When cubic WNi$_3$ in Pm$\bar{3}$n is calculated with PBEsol, the Poisson's ratio from the Hill-averaged bulk and shear moduli is 0.404.
When SrCaZnGa in F-43m is calculated with HSEsol, the Poisson's ratio from the Hill-averaged bulk and shear moduli is 0.232, the polycrystalline longitudinal elastic wave velocity v$_l$ is 3.987 km/s, the aggregate shear-wave velocity V$_S$ is 2.355 km/s and the elastic Debye temperature θ$_D$ is 261.0 K.
When orthorhombic ScYPt$_2$ in Amm2 is calculated with PBEsol, the Poisson's ratio from the Hill-averaged bulk and shear moduli is 0.364, the polycrystalline longitudinal elastic wave velocity v$_l$ is 3.909 km/s, the aggregate shear-wave velocity V$_S$ is 1.809 km/s and the elastic Debye temperature θ$_D$ is 224.0 K.
We ran PBEsol on Nb3Ru6Mn2Fe in Immm and found that its Poisson's ratio from the Hill-averaged bulk and shear moduli is 0.320, its polycrystalline longitudinal elastic wave velocity v$_l$ is 6.069 km/s, its aggregate shear-wave velocity V$_S$ is 3.125 km/s and its elastic Debye temperature θ$_D$ is 429.6 K.
When orthorhombic Mg$_2$GaGe in Amm2 is calculated with PBEsol, the Poisson's ratio from the Hill-averaged bulk and shear moduli is 0.307, the polycrystalline longitudinal elastic wave velocity v$_l$ is 4.676 km/s, the aggregate shear-wave velocity V$_S$ is 2.466 km/s and the elastic Debye temperature θ$_D$ is 304.3 K.
We ran r²SCAN on beta-PdCu and found that its Poisson's ratio from the Hill-averaged bulk and shear moduli is 0.364.
When orthorhombic ordered BaSn$_{0.5}$Ge$_{0.5}$ in Amm2 is calculated with PBEsol, the Poisson's ratio from the Hill-averaged bulk and shear moduli is 0.272, the polycrystalline longitudinal elastic wave velocity v$_l$ is 3.173 km/s, the aggregate shear-wave velocity V$_S$ is 1.776 km/s and the elastic Debye temperature θ$_D$ is 180.1 K.
When zirconium gold nitride (Zr3AuN) in #221 is calculated with PBEsol, the Poisson's ratio from the Hill-averaged bulk and shear moduli is 0.308, the polycrystalline longitudinal elastic wave velocity v$_l$ is 5.417 km/s, the aggregate shear-wave velocity V$_S$ is 2.854 km/s and the elastic Debye temperature θ$_D$ is 368.3 K.